Na₂CdSnCl₆ (space group R3), neutral antisite tin on the sodium sublattice (site 2 of 2), 30 atoms/cell | DFT-LDA (remark: doubtful: the cell may not be fully relaxed) | calculated widest gap near the Fermi level: 2.197 eV | calculated gap between filled and empty levels: 0.000 eV
Mn₂Fe₃Ni₃ (space group P4mm) | GGA-PBEsol (remark: doubtful: the cells may be in different spin or electronic states, so their differences needn't come from the stated change) | magnetic moment: 0.16 μB/atom
Y₃RhAl₃Sn₂ (space group P-62m), (10-10) face, film 6.2 angstroms in thickness | r2SCAN+SOC | density of states within about 0.2 eV of the Fermi level: 0.665 states/eV per atom
Sc2Ag2Al (space group Cmmm), (110) surface, 12.6 Å film | vdW-DF3-opt1 (remark: doubtful: it includes the strain energy of another functional's geometry) | surface energy: 1.63 J/m2
RaMg₂S₃ (space group Immm), (010) face, film 7.8 angstroms in thickness | r2SCAN meta-GGA | electron affinity: 2.35 eV
WRu₂Zn (space group Fm-3m), (110) face, film 6.4 angstroms in thickness | BLYP (remark: doubtful) | density of states within about 0.2 eV of the Fermi level: 0.917 states/eV per atom
Na₅NpO₆ (space group C2/m), fluorine replacing oxygen (site 1 of 2), 1-in-18 replacement | GGA-PBEsol | lattice constant a: 5.797 Å | lattice constant b: 9.983 Å | lattice constant c: 5.733 Å | mean distance from the doped site to its nearest neighbour: 2.326 Å | change in volume per atom: 0.394 %
Sn₃Se₄ (space group R-3m), two-dimensional structure, 1 layer thick | vdW-DF-cx | work function: 5.13 eV
MgZr₃N (space group Pmmm), neutral boron interstitial defect, pure-element reservoirs, 30-atom supercell | rev-vdW-DF2 (remark: doubtful: it includes the strain energy of another functional's geometry) | formation energy: -0.54 eV
W3TaMo2Al2 (space group Pmm2) | PET-OMAD-S (machine-learned potential) | formation energy: -0.13 eV/atom
ScCuGe (space group P-62m), (10-10) face, film 11.1 angstroms in thickness | HISS | work function: 3.01 eV
Si2C (space group P2/m), (010) surface, 7.7 Å film | SCAN+rVV10 | calculated band gap: 0.00 eV
Hf₂WSi₃C₆ (space group P3m1), boron replacing silicon (site 2 of 3), 1-in-9 replacement | N12 | density of states within about 0.4 eV of the Fermi level: 0.231 states/eV per atom
MgAu₂AgAl₂ (space group P-3m1), (10-10) face, film 3.9 angstroms in thickness | BLYP | density of states within about 0.2 eV of the Fermi level: 0.332 states/eV per atom
Lu₂ScAlO₆ (space group C2/m) | HSE06 hybrid DFT | calculated widest gap near the Fermi level: 5.542 eV | calculated gap between filled and empty levels: 5.542 eV
orthorhombic SiS₂, magnesium replacing silicon, 1-in-12 replacement | r2SCAN meta-GGA | net spin moment of the cell: 2 μB | largest spin moment on one atom: 0.169 μB
FeCo2Pt, (100) film, about 7 Å thick, with Mn for the outermost Fe | HSE06 hybrid DFT | density of states within about 0.2 eV of the Fermi level: 0.295 states/eV per atom | spin polarisation near the Fermi level: -16.89 % | largest spin moment on one atom: 4.324 μB
Pt₂In₃, (0001)-oriented slab, t ≈ 11 Å, outermost In atoms replaced with Zn | GGA-PBEsol | density of states within about 0.2 eV of the Fermi level: 0.408 states/eV per atom
Cs₂AgBiI₅Br (space group I4mm) | PET-MAD-S 1.6 (machine-learned potential) | bulk modulus: 20 GPa
Pt₂Cu (space group I4/mmm) | GGA-PBEsol | formation energy: -0.09 eV/atom
IrSi (space group P2₁/c), (010) face, film 6.8 angstroms in thickness | r2SCAN meta-GGA | surface energy: 2.10 J/m2
In2S3 (space group P-1), P substituting for S (site 1 of 3), 1 in 18 | GGA-PBEsol (remark: doubtful) | net spin moment of the cell: 0.317 μB | largest spin moment on one atom: 0.091 μB
Nb5Fe (space group C2/m) | GGA-PBEsol | Poisson's ratio (Hill average): 0.361 | longitudinal speed of sound in a polycrystal: 5.576 km/s | transverse speed of sound in a polycrystal: 2.599 km/s | elastic Debye temperature: 343.9 K
Hf₃Se (space group Cmcm), (110) face, film 10.1 angstroms in thickness | r2SCAN+SOC | work function: 3.61 eV